Calculated properties

## L12 Pd3Sn (space group Pm-3m), Rh incorporated on the Sn sublattice (Rh_Sn), sublattice concentration 1/8
PBEsol results
ΔE_sub: 3.02 eV

## V5S4 (space group I4/m), (101)-oriented surface, 5.9 Å thick film
HSE06 results
calculated electronic band gap: 0.00 eV

## Hf5MnFe4 (space group P4/mmm), (110)-oriented surface, 8.8 Å thick film
HSE06 results
total magnetic moment per atom: 0.62 μB per atom

## La3Zn2 (space group I4/mmm), (101)-oriented surface, 3.7 Å thick film
r2SCAN results
DOS near EF (about ±0.2 eV): 1.455 states/eV per atom

## HfRhNiSn (space group F-43m), (110)-oriented surface, 9.0 Å thick film
PBEsol results
DOS near EF (about ±0.2 eV): 0.698 states/eV per atom

## IrRhIn2 (space group Fm-3m)
PBEsol results
E_f: -0.24 eV/atom

## Sc4RhNi2 (space group R-3m), neutral Ni self-interstitial (Ni_i), relative to the pure elements, supercell of 28 atoms
OFR2 results
remark: doubtful: it includes the strain energy of another functional's geometry
defect formation enthalpy ΔHf: -1.10 eV

## BaInGe (space group P3m1), (11-20)-oriented surface, 11.4 Å thick film
PET-OMat-S (machine-learned potential) results
E_surf: 0.47 J/m²

## NaFeSe2O8 (space group C2/m), F incorporated on the O sublattice (F_O) (site 3 of 3), sublattice concentration 1/24
r2SCAN results
lattice constant a: 8.269 Å
unit cell dimension b: 5.529 Å
lattice constant c: 7.129 Å
mean distance between the dopant and the closest atom: 1.786 Å
volume change per atom: 1.672 %

## KCuSe (space group P63/mmc), neutral K self-interstitial (K_i), relative to the pure elements, supercell of 24 atoms
PBEsol results
defect formation enthalpy ΔHf: 2.66 eV

## ordered In0.2Ga0.8As0.4Sb0.6 (space group F222)
rev-vdW-DF2 results
calculated gap between the highest occupied and lowest unoccupied levels: 0.000 eV

## ScHf2Si2 (space group P4/mbm), (100)-oriented surface, 14.0 Å thick film
r2SCAN results
DOS near EF (about ±0.2 eV): 0.998 states/eV per atom